First-principles data

| Formula | Functional | Remark | Result |
|---|---|---|---|
| crystalline ScTiN2 on amorphous Al2O3 with 2 O/nm² between them | r²SCAN | a learned potential made the glass; this method failed its lab check | effective work function 4.113 eV |
| R-3c Ga2O3(01-12) on C2/c Ta2O5(100) | r2SCAN+rVV10 | - | work of separation 3.00 J/m²; shortest distance across 1.90 Å; interface dipole -1.09 eV |